DFT results

- TaTiGeSi3 (C2, monoclinic): r2SCAN meta-GGA resistivity at 300 K 12.8 μΩ cm